DFT results

We ran GGA-PBEsol on SrAu2Se2 in C2/c and found that its directionally averaged hole effective mass (harmonic mean) is 0.765 m_0, its Voigt–Reuss–Hill shear modulus is 10.78 GPa, its aggregate Young's modulus Y (VRH) is 29.87 GPa, its Poisson's ratio (Voigt–Reuss–Hill average) is 0.385 and its polycrystalline longitudinal elastic wave velocity vl is 2.588 km/s.

When SiSn in P3m1 is calculated with GGA-PBEsol (remark: doubtful: the gap is so narrow that the bands may be inverted), the directionally averaged hole effective mass (harmonic mean) is 0.092 m_0.

We ran r²SCAN on C2H8ZnN2O4Te2 in P21/c (under 8 GPa) (remark: doubtful) and found that its directionally averaged hole effective mass (harmonic mean) is 0.829 m_0.

We ran GGA-PBEsol on MgSc2Se4 in P-42m and found that its directionally averaged hole effective mass (harmonic mean) is 1.643 m_0, its Voigt–Reuss–Hill shear modulus is 8.81 GPa, its aggregate Young's modulus Y (VRH) is 23.80 GPa, its elastic tensor component C11 is 33.47 GPa and its elastic tensor component C12 is 24.58 GPa.

We ran GGA-PBEsol on SrPtH4 in Immm (under +3.38% shear between [001] and [100]) and found that its directionally averaged hole effective mass (harmonic mean) is 0.422 m_0, its strain energy per atom is 0.622 meV per atom and its shear stress component is 0.498 GPa.

We ran r²SCAN+D4 on C14H12O8S4 in P-1 (at 3 GPa) and found that its directionally averaged hole effective mass (harmonic mean) is 2.228 m_0.

We ran GGA-PBEsol on ScPb2TaO6 in P4/mmm (under 8 GPa) (remark: doubtful) and found that its directionally averaged hole effective mass (harmonic mean) is 0.448 m_0.

When La2PbZrO6 in R3 is calculated with r²SCAN (remark: doubtful), the directionally averaged hole effective mass (harmonic mean) is 2.959 m_0.

When NaAg2AlF6 in Fm-3m is calculated with r²SCAN (remark: doubtful), the directionally averaged hole effective mass (harmonic mean) is 3.506 m_0.

We ran GGA-PBEsol on Mg2SbAs3 in Cmc21 (under 2 GPa) and found that its directionally averaged hole effective mass (harmonic mean) is 0.256 m_0.

When C4H6N6O3 in C2/c (+2.4% equibiaxial strain in (001)) is calculated with EV93 (remark: doubtful), the directionally averaged hole effective mass (harmonic mean) is 5.698 m_0.

When Hf2PdS6 in P-1 is calculated with MS-B86bl (remark: doubtful), the directionally averaged hole effective mass (harmonic mean) is 1.095 m_0.

We ran r²SCAN+rVV10 on Co2ClI5 in Amm2 and found that its directionally averaged hole effective mass (harmonic mean) is 1.237 m_0.

When Bi3O4I in P4/mmm is calculated with LAK, the directionally averaged hole effective mass (harmonic mean) is 0.791 m_0.

We ran GGA-PBEsol on KTP-type RbTiPO5 (under 2.5 GPa) (remark: doubtful) and found that its directionally averaged hole effective mass (harmonic mean) is 1.923 m_0.

When Al4SnGeTe2 in I-4 is calculated with GGA-PBEsol, the directionally averaged hole effective mass (harmonic mean) is 0.184 m_0.

We ran r²SCAN on Li4Nb4SO7 in Cm (+0.75% equibiaxial strain in (001)) and found that its directionally averaged hole effective mass (harmonic mean) is 0.724 m_0, its strain energy per atom is 0.926 meV per atom and its half-trace of the in-plane stress tensor (compression negative) is 2.344 GPa.

When RbTaP2O8 in C2/m (under uniaxial strain of +1% in the [001] direction) is calculated with HSE (remark: doubtful), the directionally averaged hole effective mass (harmonic mean) is 3.576 m_0.

When α-PbO (under uniaxial strain of -1% in the [100] direction) is calculated with r²SCAN+rVV10 (remark: doubtful), the directionally averaged hole effective mass (harmonic mean) is 2.173 m_0.

We ran SCAN on AuAlSiSe4 in I-4 and found that its directionally averaged hole effective mass (harmonic mean) is 1.069 m_0.

We ran WC on Cu2SrSe2 in P-3m1 and found that its directionally averaged hole effective mass (harmonic mean) is 0.174 m_0.

We ran vdW-DF-C09 on ZrMo2O8 in P-3m1 (under uniaxial strain of +1% in the [1-100] direction) (remark: doubtful) and found that its directionally averaged hole effective mass (harmonic mean) is 4.118 m_0.

We ran r²SCAN on Li3VS3Te in R3m and found that its directionally averaged hole effective mass (harmonic mean) is 1.663 m_0, its Voigt–Reuss–Hill shear modulus is 5.74 GPa, its aggregate Young's modulus Y (VRH) is 14.78 GPa, its elastic tensor component C11 is 20.69 GPa and its elastic tensor component C12 is 6.98 GPa.

When Zr3HfO8 in Pmm2 (+1.5% shear strain between [100] and [010]) is calculated with GGA-PBEsol (remark: doubtful), the directionally averaged hole effective mass (harmonic mean) is 1.776 m_0.